Simulation summary

When MoO(OH)* → MoO2* + H* on Mo(111) is calculated with r²SCAN+rVV10//rev-vdW-DF2 (remark: this method puts whole depositions too far uphill), the reaction energy (each species adsorbed separately) is -0.76 eV.